First-principles data

r²SCAN+rVV10 predicts that a 5-layer stack of BN in Ab Ba Ab Ba Ab stacking (site order: bottom to top, uppercase = anion) (remark: not checked against measurements) has an average electrostatic potential at the atoms of layer 5 relative to those of layer 4 (layers numbered from the bottom) of -26.2 mV and an interlayer charge transfer (electrons moving from layer 4 up to layer 5) of 0.17 ×10¹² cm⁻².